Simulation summary

According to rev-vdW-DF2, the band of the Si-N stretch of NH2 bonded to Si (mixed with the motion of the slab's own bonds; 3 modes per cell) at the reacting site before the step N-H* + MoCl5 → N-MoCl4* + HCl on (0001) surface of β-Si3N4 bearing 6.0 NH2 and 6.0 NH per square nanometer (in-plane cell area of 1.5 nm²) (remark: not checked against measurements) has an IR intensity per cell from the dynamic dipole normal to the surface of 57 km/mol.
According to DFT-PBEsol, the band of the bend of CH bonded to two C (mixed with the skeletal bend at C bonded to two C and Si; the 6th highest in wavenumber of 7 such; one mode per cell) at the reacting site after the step O-H* + SiPh(OMe)3 → O-SiPh(OMe)2* + MeOH on α-cristobalite SiO2(101) surface with 4.9 single silanol groups per nm² (in-plane cell area of 1.6 nm²) (remark: not checked against measurements; the product may have lower forms; rough, from few k-points) has an in-plane infrared intensity Ix + Iy per cell of 23 km/mol.
At the DFT-PBEsol level, the band of the Hf-O stretch of OH bonded to two Hf (mixed with the skeletal bend at Hf bonded to three Cl and three O; one mode per cell) at the reacting site before the step O-H* + O-HfCl3* → (O)2HfCl2* + HCl (earlier: HfCl4 binds at O-H and loses Cl as HCl) on hydroxyl-terminated monoclinic HfO2(-111) with 2.3 terminal and 2.3 bridged OH per nm² (in-plane cell area of 1.3 nm²) (remark: not checked against measurements; less sure, as it couples to atoms that were held) shows an IR intensity per cell from the dynamic dipole normal to the surface of 2.4 km/mol.
According to r2SCAN+rVV10, the band of the Si-H stretch of SiH bonded to three Si (4 modes per cell) on Si(100)-(2×1) with coadsorbed OH and H (one pair per dimer, all OH along one edge of the dimer row) (in-plane cell area of 1.2 nm²) (remark: not checked against measurements; this method's intensities are noisy on Si and Ge, and weak ones by twofold or more) has an IR intensity per cell from the dynamic dipole normal to the surface of 80 km/mol.